DFT results

formula, space group, system, functional, remark, result
Ag2CuPSe4, I-4, -, HSE06, -, ΔHf -0.23 eV per atom
AlSc2Zn3, Cm, -, r²SCAN, -, ΔHf -0.45 eV per atom
NiTa, P4/nmm, ε_biax = +1.5% in the (001) plane, LDA, -, density of states within about 0.2 eV of the Fermi energy 0.575 states/eV per atom; average Fermi velocity 4.277 10⁵ m/s; strain energy Es 6.265 meV/atom; average in-plane stress (tensile positive) 4.816 GPa
Co4Ti3Zn, R-3m, -, GGA-PBEsol, -, incompressibility 188 GPa
C15 Cr2Zr, -, -, GGA-PBEsol, -, lowest zone-center optical phonon frequency (negative if imaginary) 189.5 cm-1
Al3As3InP, Pmm2, -, r2SCAN+D3(BJ)-ATM, -, average volume per atom 23.3 Å^3/atom
AuCu2VSe4, P-42m, -, r²SCAN, -, ΔHf -0.48 eV per atom
FHS, P2_12_12_1, -, rVV10, doubtful: it relaxed to a cell whose proportions differ from the given one's by over 8%; without LO-TO splitting, ω_max(Γ) 2539 cm-1